clean (100)-oriented TiN surface, reaction CoCp(CO)2 → Co(CO)2* + C5H5* (CoCp(CO)2 = dicarbonyl(cyclopentadienyl)cobalt), 1.16 nm² cell; r2SCAN+rVV10 (remark: the saddle may be that of another motion); Co-C distance at the transition state (a bond that the reaction breaks, shortest of 5): 3.01 Å; Co-C distance at the transition state (a bond that the reaction breaks, longest of 5): 5.26 Å; lower bound on the transition state's imaginary frequency: 63 cm-1; zero-point correction to the transition-state energy (relative to the separated reactants): -0.11 eV
bare Cu(111), reaction Co(CO)3(NO) → Co(CO)2(NO)* + CO*, 0.88 nm² cell; r2SCAN+rVV10; Co-C distance at the transition state (a bond that the reaction breaks): 2.17 Å; lower bound on the transition state's imaginary frequency: 121 cm-1